Calculated properties

Compound; Case; Functional; Remark; NQCC C_Q for ¹⁷O [MHz]; η (EFG)
low-density amorphous InGaZnO4 (5.24 g/cm³); "O atom (bonded to 1 In, 1 Ga and 1 Zn; 3.79 Å from the defect) at interstitial H (charge -1; as H on metal; nearest metals In at 1.8 Å, In at 1.9 Å, Zn at 2.8 Å, Zn at 3.0 Å and Zn at 3.3 Å)"; r2SCAN; "such values missed their lab check; a learned potential made the glass; usually not the lowest form at this charge; includes a lasting rearrangement of the glass; the sign means little, as η is near 1"; -4.68; 1